DFT results

Within r2SCAN ΔSCF on r2SCAN+rVV10 geometries, a surface In atom (bonded to 5 O, and to O of the adsorbate; 0.8 Å below the adsorbate-free surface's top heavy atom; one of 2 alike) beside intact adsorbed HCOOH on C-type (bixbyite) In2O3(111) without adsorbates (θ = 0.56 nm⁻²) (remark: its calibration, in a metal, may not carry over; at best metastable, as a reacted form is lower; a bond of the surface opens) is found to have an In 3d5/2 BE (vs. E_vac of the adsorbate-free surface, one-point calibration to experiment) of 449.09 eV.